Q: What does DFT (r2SCAN) give for Mo3O9·H2O (P1) (remark: without LO-TO splitting)?
A: The ω_max(Γ) is 3759 cm-1.